Simulation summary

Task: estimate the r²SCAN result for monoclinic AgHgGaTe3 in Cm, no. 8.
Answer: net moment 0.00 μB/atom